compound	case	theory	distance between the Al-Ni neighbours that the load stretches most (at 0% strain) [Å]	radius of the largest void, to the nearest nucleus (at 0% strain) [Å]
Σ3 (111)[1-10] symmetric tilt grain boundary in CsCl-type NiAl	pulled along its normal at 0 K with the lateral lattice held, 32-site bicrystal 4.0 Å across at its narrowest with boundaries 14 Å apart, 450 eV cutoff, strain counted from the clean bicrystal's length	r²SCAN	2.58	1.9